- Sc2SbS (R-3m, #166), O on the S site (O_S), 1 of 7 replaced: SevenNet-0 (machine-learned potential) substitution energy -1.0 eV
- Ge2STe (P21/m), (110) surface, 16.4 Å film: LDA E_vac − E_CBM 4.5 eV
- ordered TaRuGa0.5Al0.5 (Amm2, #38): HSE06 DOS within ~0.4 eV of E_F 0.461 states/eV per atom
- orthorhombic BiF3, (100) surface, 16.3 Å slab: HSE06 calculated band-gap energy 5.7 eV